{"formula": "Zr2AgC", "sg": "R-3m", "xc": "r2SCAN", "μ_Zr [μ_B]": 0.08, "μ_Ag [μ_B]": 0.07}
{"formula": "Ag3MnCr8S16", "sg": "R3m", "xc": "r2SCAN", "μ_Mn [μ_B]": 4.02}
{"formula": "Li3CeBr6", "sg": "C2", "xc": "r²SCAN+U", "μ_Ce [μ_B]": 1.01}
{"formula": "ScTa₂Co₉", "sg": "R-3m", "xc": "r2SCAN", "μ_Sc [μ_B]": -0.32}